First-principles data

Calculations on a surface W atom (bonded to 10 W, and to S of the adsorbate; 0.1 Å above the adsorbate-free surface's top heavy atom; one of 2 alike) beside intact adsorbed EtSH on bare W(110) (coverage 0.88 per nm²) with r2SCAN on r2SCAN+rVV10 geometries (remark: at best metastable, as a reacted form is lower) yield a Bader charge of W (ground state) of 0.14 e and a Bader charge of W (with the core hole, counting its charge) of -0.45 e. Calculations on gaseous GeH2(NH2)⁺ (singlet, cation of: amidodihydridogermanium) with ωB97X-D3(BJ) yield a Ge-H distance (center to ligand) of 1.511 Å, a Ge-N distance of 1.731 Å, a H-Ge-H angle of 126 degrees and a H-Ge-N angle of 117 degrees. With ωB97X-D3(BJ), we obtain for gaseous CH2SiH3⁺ (singlet, rearranged, cation of: silylmethyl radical) a Si-C distance of 1.810 Å, a shortest C-H distance of 1.093 Å and a shortest Si-H distance of 1.470 Å. Calculations on MoO2Cl2 adsorbed on a full inhibitor layer of acetic acid (bound by AcOH + OH* → C2H3O2* + H2O; 3.4 per nm²) on amorphous WO3 with 4.1 OH per nm² (a model of tungsten's native oxide) (1.46 nm² cell) with r2SCAN+rVV10 (remark: one patch of a glass that a learned potential made) yield a shortest distance from the molecule's Mo to an inhibitor's O of 2.28 Å, a height of the precursor's Mo above the undisturbed layer's top heavy atom of -0.6 Å and a net Bader charge of the adsorbed molecule of -0.08 e. Calculations on gaseous CrO2Cl (name: chlorodioxochromium) with binary-encounter-Bethe (BEB) theory on Hartree-Fock orbitals with an ωB97M-V threshold (remark: not checked against measurements; its ionization threshold is unsure; Hartree-Fock's electronic state may differ from DFT's) yield an electron-impact ionization rate coefficient (Maxwellian electrons, kT = 2 eV) of 8.2e-17 m³/s, an electron-impact ionization rate coefficient (Maxwellian electrons, kT = 3 eV) of 9e-16 m³/s, an electron-impact ionization rate coefficient (Maxwellian electrons, kT = 5 eV) of 7.4e-15 m³/s and an electron-impact ionization rate coefficient (Maxwellian electrons, kT = 10 eV) of 4.5e-14 m³/s. With r2SCAN ΔSCF on r2SCAN+rVV10 geometries, we obtain for an I atom (bonded to Zn of the surface; accepting an H bond from O) of reacted SiH2I2 (split into SiH2 (on O), I (on Zn) and I (on In)) on amorphous InGaZnO4 with 6.9 OH groups/nm² (adsorption density 0.86 nm⁻²) (remark: not checked against measurements; one small patch, and a learned potential made the glass; the surface is metastable, as it has a lower form; other products may be lower) a core-level I 3d5/2 binding-energy shift (relative to I bonded to Si in gaseous SiH2I2) of -2.78 eV, an initial-state part of the I 3d5/2 shift (relative to I bonded to Si in gaseous SiH2I2) of -1.64 eV and a final-state (screening) part of the I 3d5/2 shift (relative to I bonded to Si in gaseous SiH2I2) of -1.14 eV. With transition-state theory on ωB97M-V//r2SCAN+rVV10, we obtain for tetrakis(dimethylamido)hafnium adsorbed on a full inhibitor layer of iodoethane (bound by EtI → C2H5* + I*; 1.7 per nm²) on amorphous HfO2 with 6.7 OH/nm² (1.19 nm² supercell, gas pressure 10 Pa) (remark: not checked against measurements; crowded by its periodic images; one patch of a glass that a learned potential made; with estimated vibrations) a log10 of the equilibrium fractional coverage by the intact molecule, ignoring reactions (250 °C) of -11.7. Calculations on a Cl atom (bonded to Mo, and to Al of the surface) of intact adsorbed MoO2Cl2 on clean AlN(10-10) slab (adsorption density 1.08 nm⁻²) with r2SCAN ΔSCF on r2SCAN+rVV10 geometries (remark: not checked against measurements; partly dissociated, with a bond stretched by over 18%; at best metastable, as a reacted form is lower) yield a core-level Cl 2p3/2 binding-energy shift (relative to Cl bonded to Mo in gaseous MoO2Cl2) of -2.34 eV, an initial-state part of the Cl 2p3/2 shift (relative to Cl bonded to Mo in gaseous MoO2Cl2) of -1.22 eV and a final-state (screening) part of the Cl 2p3/2 shift (relative to Cl bonded to Mo in gaseous MoO2Cl2) of -1.12 eV. With r2SCAN+rVV10, we obtain for the reaction O(surface) + 2 HBr(g) → 2 Br(surface) + H2O(g) on originally adsorbate-free bixbyite In2O3(111) following oxygen-to-bromine exchange (5.1 O removed per nm², 2 Br added per O removed) (cell area 1.78 nm²) (remark: not checked against measurements; a rebuilt layer, which a real surface needn't reach) a mean reaction energy (from zero up to this coverage) of -2.10 eV and a mean reaction energy (from 3.4 per nm² up to this coverage) of -1.04 eV. Calculations on randomly distributed Ta vacancies in hexagonal tantalum nitride (P-6m2, hexagonal) (c = 11.8/100 per lattice site, or 24% relative to Ta sites only, static ions, directional average) with LDA + Kubo-Greenwood on PBEsol geometries (remark: not checked against measurements; unreliable and perhaps mostly an artifact, as the method gives even the perfect crystal a sizable resistivity; the host has few or slow carriers, so it may be off severalfold; a cell changed shape, which a film might not allow) yield a residual resistivity of 489 μΩ cm and a residual resistivity per defect concentration of 42 μΩ cm per % of sites. Calculations on an isolated system of one neutral rubidium atom and one neutral rhodium atom (lowest-lying state found, measured from the free-atom dissociation limit) with scalar-relativistic LDA (remark: not checked against measurements) yield an interaction energy (1.3 Å apart) of 42.20 eV, an interaction energy (1.4 Å apart) of 25.22 eV, an interaction energy (1.5 Å apart) of 14.36 eV, an interaction energy (1.6 Å apart) of 7.454 eV, an interaction energy (1.8 Å apart) of 0.525 eV and an interaction energy (2 Å apart) of -1.764 eV. With r2SCAN+rVV10, we obtain for a C atom (bonded to 3 H and C) of intact adsorbed (1,3-cyclohexadiene)(methylcyclopentadienyl)iridium on Ir(111)-(2×2)-O (θ = 1/4, fcc sites) (adsorption density 0.98 nm⁻²) a bond length C-H of 1.09 Å, a bond length C-C of 1.49 Å and a height above the adsorbate-free surface's top heavy atom of 3.9 Å. Calculations on the reaction CH3CH(CH3)OH* → CH3CH(CH2)OH* + H* on Mo(110) with r2SCAN+rVV10//rev-vdW-DF2 (remark: not checked against measurements) yield a reaction energy (each species adsorbed separately) of -0.64 eV. Calculations on a top Hf atom (originally bonded to 6 F) carrying 1 CH3CN on HfF4 surface with (100) orientation (cell area 1.52 nm²) with r2SCAN+rVV10 yield a Bader charge of the Hf atom of 2.92 e, a total Bader charge of the ligands of 0.12 e, an outward displacement of the Hf atom of 0.02 Å, a length of the Hf atom's shortest bond to the surface of 2.07 Å and a number of the Hf atom's remaining bonds to the surface of 5. With hybrid DFT (HSE06), we obtain for a pair made of substitutional As on the Si site and substitutional B on the Si site in quartz (silica) (P3_221, trigonal) (most stable configuration of each charge state) (remark: the supercell may bias an open shell's anisotropy; not checked against measurements) a slope of the formation energy with tensile biaxial strain in the (001) plane (charge +1, Fermi level at the valence band top) of 79 meV/%, a slope of the formation energy with tensile strain under uniaxial stress along [100] (charge +1, Fermi level at the valence band top, minimum over orientations) of 34 meV/% and a slope of the formation energy with tensile strain under uniaxial stress along [100] (charge +1, Fermi level at the valence band top, maximum over orientations) of 43 meV/%. Calculations on the gas-phase reaction YCp3(NHMe2) → YCp3 + HNMe2 with r2SCAN-D4//PBE0-D3(BJ) (remark: not checked against measurements) yield a bond dissociation enthalpy at 298 K of 73.3 kJ/mol. With HSE06-D3(BJ)//r2SCAN+rVV10, we obtain for the reaction Cl* + H* → HCl(g) (recombinative desorption) at the two atoms of one dimer (Si-Cl and Si-H) on otherwise clean Si(001)-2×1 under −3.0% in-plane strain (surface supercell of 2.22 nm²) (remark: r2SCAN+rVV10 missed its lab check on barriers; no saddle was found) an activation barrier of 2.79 eV. With ωB97M-V//ωB97X-D3(BJ), we obtain for the gas-phase dissociation SiF(OMe)2⁺ → Si(OMe)2⁺ + F (remark: not checked against measurements) a dissociation energy at 0 K of 6.19 eV. Calculations on an F atom (in F5Mo; bonded to Mo) of the adsorbed product of the step O-H* + MoF6 → O-MoF5* + HF on hydroxylated α-Al2O3(0001), with 15.3 bridging OH per nm² (coverage 0.73 per nm²) with r2SCAN ΔSCF on r2SCAN+rVV10 geometries (remark: its lab check passed, but had no case like this; the product may have lower forms; less sure, as electrons probably drifted into a level that the hole pulls down; a charge-transfer final state, so the main line may lie higher) yield a core-level F 1s binding energy (from the vacuum level of the adsorbate-free surface, calibrated to one measured line) of 688.70 eV. With DFT (r2SCAN), we obtain for orthorhombic Lu3Os (Pnma, orthorhombic) (geometry optimized at the r²SCAN level, axis convention c < a < b) a mean Fermi velocity of 2.84 ×10⁵ m/s. Calculations on a pair made of substitutional vanadium on the Si site and H at an interstitial site in 4H-silicon carbide (4H, q = 0, Cs symmetry) with HSE06 at r2SCAN's lattice yield a bond length H-C (at the defect) of 1.110 Å. Calculations on CH2CHOH(ads) on Cu(111) with rev-vdW-DF2 yield a zero-point energy change on adsorption of 0.03 eV, a net Bader charge on the adsorbate of 0.07 e, a work function change on adsorption (one adsorbate per 0.9 nm²) of -0.65 eV and a highest harmonic wavenumber of the adsorbate of 3498 cm-1. Calculations on the aqueous-phase ligand exchange [Fe(C3H2O4)(H2O)4]⁺ + C3H2O4²⁻ → [Fe(C3H2O4)2(H2O)2]⁻ + 2 H2O (ligand, in any protonation state: malonate) with LC-ωPBE-D3(BJ)/SMD//B3LYP-D4 with no outer waters (remark: the same calculation in ωB97M-V/SMD missed its lab check; the method's mean absolute error on like measurements is 8.8 log units) yield a log10 of the binding constant at 25 °C of 19.7. With ωB97M-V//PBE0-D3(BJ), we obtain for the gas-phase reaction AlH2(NEtMe) → AlH2(NHMe) + C2H4 (remark: not checked against measurements) a reaction enthalpy at 298 K of 75.3 kJ/mol, a Gibbs energy of reaction at 298 K and 1 bar of 29 kJ/mol, a Gibbs energy of reaction at 500 K and 1 bar of -4 kJ/mol and a Gibbs energy of reaction at 700 K and 1 bar of -36 kJ/mol.